Simulation summary

| compound | system | functional | remark | potential step at a p-type carrier density of 10×10¹³ cm⁻² [mV] | potential step at a p-type carrier density of 3×10¹³ cm⁻² [mV] | potential step at a p-type carrier density of 1×10¹³ cm⁻² [mV] | electrostatic potential step without doping [mV] | electrostatic potential jump at a sheet electron density of 1×10¹³ cm⁻² [mV] | electrostatic potential jump at a sheet electron density of 3×10¹³ cm⁻² [mV] |
|---|---|---|---|---|---|---|---|---|---|
| CuInP2S6-type monolayer of CuBiP2S6 in its polar form | the polar form is taken with its dipole pointing up, doped by two symmetric gates, carriers at 300 K, atoms held fixed, steps are vacuum above minus below, each extrapolated to the plane midway between the outermost atoms | PBEsol with spin-orbit coupling | not checked against measurements | 296.0 | 278.1 | 267.6 | 262.6 | 265.7 | 271.8 |